Simulation summary

## amorphous oxide with a metal composition of In:Ga:Zn = 3:2:1, Zn atom (bonded to 4 O; to 5 O without the defect; 2.12 Å from the defect) at an O vacancy holding one H (charge +1; as H on metal; the missing O was bonded to 2 In, 1 Ga and 1 Zn; nearest metals Ga at 1.8 Å, Zn at 2.1 Å, In at 2.2 Å, In at 2.5 Å and In at 3.4 Å)
HSE06 on r2SCAN geometries results
remark: such values missed their lab check; a learned potential made the glass
C_Q(⁶⁷Zn): 18.2 MHz